## beta-silicon nitride, Ge–P complex (Ge_Si–P_Si), charge 0, spin 1/2, about C1 symmetry, nucleus: Ge with 4 N at 1.86 to 2.02 Å, part of the defect and with the most spin
DD-PBE0 on HSE06 geometries results
remark: this charge is never the stable one
germanium-73 quadrupole coupling constant (QCC): 30.1 MHz
local spin population from Voronoi analysis: 0.372 electrons

## monoclinic ZrO2 (P21/c), Ge on Zr's site next to Si on Zr's site, charge +1, spin 1/2, about C1 symmetry, nucleus: Ge with 5 O at 1.80 to 1.93 Å, part of the defect, 4.77 Å from the atom with the most spin
HSE06 results
germanium-73 quadrupole coupling constant (QCC): -23.0 MHz
EFG asymmetry parameter η: 0.13
local spin population from Voronoi analysis: 0.000 electrons

## rutile germanium dioxide (P4_2/mnm, #136), W incorporated on the Ge sublattice, charge +1, spin 1/2, about D2h symmetry, nucleus: Ge with 6 O at 1.85 to 1.92 Å, 2.95 Å from the atom with the most spin, mean of 2 alike
DD-PBE0 on HSE06 geometries results
remark: the sign means little, as η is near 1
germanium-73 quadrupole coupling constant (QCC): -19.0 MHz

## beta-Ga2O3 (C2/m), Ge on Ga's site next to Zn on Ga's site, charge +1, spin 1/2, on the Ga site with 4 O at a mean 1.84 Å and the Ga site with 4 O at a mean 1.84 Å, about C1 symmetry, nucleus: Ge with 4 O at 1.74 to 1.78 Å, part of the defect, 4.73 Å from the atom with the most spin
HSE06 results
germanium-73 quadrupole coupling constant (QCC): -19.3 MHz
EFG asymmetry parameter η: 0.21
local spin population from Voronoi analysis: 0.000 electrons

## quartz (silica) (P3_221, #154), Ge–Li complex (Ge_Si–Li_i), charge 0, spin 1/2, about C1 symmetry, nucleus: Ge with 4 O at 1.78 to 2.01 Å, part of the defect and with the most spin
PBEsol on HSE06 geometries results
remark: this charge is never the stable one
germanium-73 quadrupole coupling constant (QCC): -32.7 MHz
local spin population from Voronoi analysis: 0.430 electrons

## gallium nitride (GaN), Ge–Mn complex (Ge_Ga–Mn_Ga), charge 0, spin 5/2, about C1 symmetry, nucleus: Ge with 4 N at 1.83 to 1.89 Å, part of the defect, 3.21 Å from the atom with the most spin
DD-PBE0 on HSE06 geometries results
germanium-73 quadrupole coupling constant (QCC): 16.7 MHz
local spin population from Voronoi analysis: 0.012 electrons

## aluminum nitride (AlN), Ge–Ge complex (Ge_Al–Ge_Al), charge +1, spin 1/2, about Cs symmetry, nucleus: Ge with 4 N at 1.82 to 1.89 Å, part of the defect, 3.22 Å from the atom with the most spin
PBEsol on HSE06 geometries results
remark: this charge is never the stable one
germanium-73 quadrupole coupling constant (QCC): -8.16 MHz
local spin population from Voronoi analysis: 0.019 electrons